Calculated properties

r2SCAN gives the (100) surface of ErIrBe4 (F-43m) a surface energy of 2.19 J/m².

r²SCAN+U, with HSE06's ε∞ gives monoclinic Al1 H2 Mo1 O4 (No. 4) a highest vibration at Γ, with the longitudinal shift of 2895 cm⁻¹.

r²SCAN, from the optical spectrum predicts that tetragonal K3 Mg2 Rb1 Sb2 (No. 99) has a plasma energy of the free electrons of 1.51 eV.

As measured, NaFeO2 (phase not stated) has a density of 4.05 g/cm³. r²SCAN+U predicts that α-NaFeO2 (R-3m) has a density of 4.33 g/cm³ and an energy above competing phases of -52 meV/atom.